Computed values

Calculations on GeHgS$_{2}$ [P-6m2] with hybrid DFT (HSE06) yield a computed band gap of 0.00 eV.